- the gas-phase dissociation GaMe(NHtBu)⁻ → Ga(NHtBu) + CH3⁻: ωB97M-V//ωB97X-D3(BJ) (remark: not checked against measurements) 0 K dissociation energy 2.29 eV
- gas-phase dissociation SH(OiPr)⁺ → SH + OiPr⁺ (rearranged): ωB97M-V//ωB97X-D3(BJ) (remark: not checked against measurements; the ion is at best metastable) 0 K dissociation energy -0.31 eV
- dissociation of gaseous SbCl2(SH)⁺ into SbCl(SH) and Cl⁺: ωB97M-V//ωB97X-D3(BJ) (remark: not checked against measurements) 0 K dissociation energy 6.70 eV
- Si(NH2)2⁺ formation from gaseous SiH(NH2)2⁺ by neutral loss of H: ωB97M-V//ωB97X-D3(BJ) (remark: not checked against measurements) 0 K dissociation energy 4.12 eV
- gas-phase H atom loss from MoH⁺ to form Mo⁺: ωB97M-V//ωB97X-D3(BJ) (remark: not checked against measurements) 0 K dissociation energy 1.79 eV
- gas-phase bond cleavage in PO2F⁻ yielding POF + O⁻: ωB97M-V//ωB97X-D3(BJ) (remark: not checked against measurements) 0 K dissociation energy 5.02 eV
- gas-phase dissociation AlMe2(SiMe3)⁺ → AlMe2 + SiMe3⁺: ωB97M-V//ωB97X-D3(BJ) (remark: not checked against measurements) 0 K dissociation energy 1.57 eV
- gas-phase dissociation Si(nBu)F2⁻ → Si(nBu)F + F⁻: ωB97M-V//ωB97X-D3(BJ) (remark: not checked against measurements) 0 K dissociation energy 3.44 eV
- gas-phase bond cleavage in GeCl(OH)2⁻ yielding Ge(OH)2 + Cl⁻: ωB97M-V//ωB97X-D3(BJ) (remark: not checked against measurements) 0 K dissociation energy 1.33 eV
- ZnCl2(CO)⁻(g) → ZnCl(CO)⁻(g) + Cl(g): ωB97M-V//ωB97X-D3(BJ) (remark: not checked against measurements) 0 K dissociation energy 3.63 eV
- gas-phase dissociation Ru(dmbd)⁺ → Ru⁺ + dmbd, dmbd: 2,3-dimethylbutadiene: ωB97M-V//ωB97X-D3(BJ) (remark: not checked against measurements; unsure, as CCSD(T) disagrees; an atom's spin-orbit lowering may be too small) 0 K dissociation energy 3.21 eV
- gas-phase dissociation Nb(NMe2)4⁻ → Nb(NMe2)3⁻ + NMe2: ωB97M-V//ωB97X-D3(BJ) (remark: not checked against measurements; a ground state's spin is unsure; the ion is at best metastable) 0 K dissociation energy 3.11 eV